First-principles data

[TaO(H₃SiO₄)(OH)₃(H₂O)]⁻ in aqueous solution, octahedral, singlet, ligand bound by 1 O, protonated at O ×3; ligand, in any protonation state: silicate / B3LYP-D4/C-PCM with 12 explicit outer waters / mean Ta–O_ligand bond distance: 2.014 angstrom / ⟨r(Ta–O_oxo)⟩: 1.779 angstrom / average tantalum–hydroxide bond distance: 2.029 angstrom / mean Ta–O(H2O) bond length: 2.484 angstrom / number of hydrogen bonds donated to outer-sphere water molecules: 5 / n_HB accepted from outer-shell waters: 8